{"compound": "Fe₇Si (iron silicide)", "space_group": "I4/mmm", "system": "(110) face, Fe₃Si-terminated, with 4 Fe beneath", "method": "r²SCAN", "workfunction [eV]": 3.77}
{"compound": "Sr-Ca-Sn compound Sr₂CaSn₅", "space_group": "Cmcm", "system": "(001) face, terminated by a half-occupied layer of Sn, with CaSn₃ beneath", "method": "r²SCAN", "workfunction [eV]": 4.12}